First-principles data

Crystal	Symmetry	Case	Method	Remark	Ionization potential [eV]
ZrPbO<sub>4</sub>	I4<sub>1</sub>md	(1 1 0) facet, 7.4 Å film	TASK	-	7.79
SnZnS<sub>2</sub>	-	indium-on-zinc substitution (InZn) in a sheet, 1 in 8	r2SCAN+D3(BJ)-ATM	doubtful	5.17
La<sub>2</sub>Se<sub>3</sub> (dilanthanum triselenide)	P2<sub>1</sub>/m	(0 0 1) facet, 8.4 Å film	GGA-PBEsol	-	3.90
CdIn<sub>4</sub>Sb<sub>4</sub>S	R3m	(11-20) facet, 6.8 Å film	GGA-PBEsol	-	4.77
GaBiTe<sub>2</sub>	R-3m	(10-10) facet, 5.1 Å film	HISS	-	4.69
Lu<sub>2</sub>S<sub>2</sub>Te	Immm	(0 1 0) facet, 13.1 Å film	HSE06	-	5.95
HgGeS	P3m1	(11-20) facet, 10.7 Å film	HSE06	-	5.42
Fr2Se	-	(110) film, about 15 Å thick, with Cs for the outermost Fr	HSE12	-	3.75